Simulation summary

When orthorhombic Fe4AsP (Imma) is calculated with vdW-DF2 (remark: not the ground state), the formation energy is -0.01 eV/atom.